DFT results

Calculations on an In atom (bonded to 5 O; 3.84 Å from the defect) at an O vacancy (charge +2; the missing O was bonded to 3 Ga; nearest metals Ga at 1.7 Å, Ga at 1.9 Å, Zn at 3.1 Å, Zn at 3.3 Å and Ga at 3.4 Å) in amorphous In-Ga-Zn-O (In:Ga:Zn = 1:3:2) with DFT-r2SCAN (remark: not checked against measurements; a learned potential made the glass; includes a lasting rearrangement of the glass; without the cell's charged background, about 0.2 eV higher per unit of positive charge; with the core hole its sign may differ) yield a ΔEB(In 1s, initial state) with respect to the pristine-film In average of 0.41 eV and a defect-induced initial-state shift in the In 1s binding energy of the same atom of 0.30 eV.

Calculations on the gas-phase ion-pair formation e⁻ + BH2(vinyl) → BH(vinyl)⁺ + H⁻ + e⁻ with B2GP-PLYP-D3(BJ)//ωB97X-D3(BJ) (remark: not checked against measurements) yield an Eth (thermochemical, 0 K) of 10.73 eV.

With rev-vdW-DF2//r²SCAN+rVV10, we obtain for the reaction O(surface) + 1/2 S2(g) → S(surface) + 1/2 O2(g) on monoclinic HfO₂ with 1.5 S-for-O substitutions per nm² on its originally clean (1̄11) facet (1.31 nm² cell) (remark: not checked against measurements) a mean energy change of the reaction on going from zero to this coverage of 1.38 eV.

Calculations on the carbon interstitial in ruthenium monosilicide in #221 (most stable site, C next to 2 Si and 4 Ru, C taken from CH4 with release of H2) with RPBE on rescaled r²SCAN geometries (remark: not checked against measurements) yield a solution energy without ZPE correction of 4.72 eV and a solution energy including r2SCAN zero-point energy of 4.20 eV.

With DFT-HSE06, we obtain for a complex of a substitutional lithium impurity at the zinc site and a substitutional fluorine impurity at the oxygen site in IGZO in #10 (Ga and Zn ordered in rows, charge +2, spin 1, on the O site with 3 In and 1 Zn at a mean 2.12 Å, about C1 symmetry, nucleus: In with 6 O at 2.14 to 2.23 Å, 4.56 Å from the atom with the most spin) (remark: the isotropic part lacks core polarization) a principal ¹¹⁵In hyperfine coupling constant of smallest magnitude of -14.3 MHz, an intermediate-magnitude principal value of the ¹¹⁵In hyperfine tensor of -14.8 MHz and an A(¹¹⁵In) principal value (largest in magnitude) of -15.2 MHz.

With rev-vdW-DF2, we obtain for HMe-amd adsorbed on Si-terminated IrSi(011) (axes b < a < c) (HMe-amd: N,N'-dimethylacetamidine) (remark: this method missed its lab check) a ΔE_ads (negative for stable adsorption) of -2.22 eV and a ΔE_form with CH₄, NH₃ and H₂ gases as the energy reference of 2.32 eV.

With LAK on r²SCAN geometries, we obtain for an O atom (bonded to 4 In; 2.83 Å from the defect) at an O vacancy (charge 0; the missing O was bonded to 3 In; nearest metals In at 1.7 Å, In at 2.0 Å, In at 2.6 Å, Zn at 3.3 Å and In at 3.6 Å) in amorphous In-Ga-Zn-O (In:Ga:Zn = 3:1:1) (remark: such values missed their lab check; a learned potential made the glass) an electric quadrupole coupling constant C_Q of the O-17 nucleus of 3.31 MHz.

Calculations on a C atom (in C5H7O2; bonded to 3 H and C; one of 2 alike) of reacted acetylacetone (enol) (split into C5H7O2 (on N and Si) and H (on N)) on β-Si₃N₄ (0001) surface without adsorbates (coverage 0.67 per nm²) with PBEsol ΔSCF on r²SCAN+rVV10 geometries (remark: not checked against measurements; the surface is metastable, as it has a lower form; other products may be lower) yield a C 1s binding energy shift relative to C bonded to 3 H and C in gas-phase Hacac (1.49 Å from its heavy neighbor) of -1.09 eV.

With ωB97M-V//ωB97X-D3(BJ), we obtain for the gas-phase dissociation FeI2(CO)⁻ → FeI(CO) + I⁻ (remark: not checked against measurements) a ΔE_diss(0 K) of 2.06 eV.

Calculations on pentakis(dimethylamido)tantalum adsorbed on a full inhibitor layer of (dimethylamino)trimethylsilane (bound by SiMe3(NMe2) + H* → SiC3H9* + C2H7N; 0.7 per nm²) on methylated amorphous SiO2 (a model of SiOCH), with 2.8 Si-CH3 and 1.4 OH per nm² (1.45 nm² cell) with HSE06-D3(BJ)//r²SCAN+rVV10 (remark: not checked against measurements; one patch of a glass that a learned potential made; the slab may have a lower form) yield an adsorption energy of the intact molecule, negative when bound of -0.90 eV.

With DFT-PBEsol, we obtain for cerium-doped ZrO₂ in the polar Pca2_1 phase, Ce on 12.5% of cation sites (stress-free, one quasi-random Zr28Ce4O64 cell, uniform polarization reversal through the tetragonal structure) (remark: the same calculation in r2SCAN+rVV10 missed its lab check; real films switch at far lower fields) a forward intrinsic coercive field (maximum-slope estimate from the switching path) of 6.8 MV/cm and an intrinsic coercive field for backward switching, from the steepest slope of the energy path of 6.3 MV/cm.

Calculations on an isolated pair of neutral Cd atoms (lowest electronic state found, relative to the separate atoms) with scalar-relativistic LDA (remark: not checked against measurements) yield a pair potential V(r) at r = 0.35 Å of 8819.5 eV, a pair potential V(r) at r = 0.4 Å of 6080.3 eV, a pair potential V(r) at r = 0.45 Å of 4391.2 eV, a pair potential V(r) at r = 0.5 Å of 3271.1 eV, a pair potential V(r) at r = 0.6 Å of 1863.2 eV and a pair potential V(r) at r = 0.7 Å of 1066.0 eV.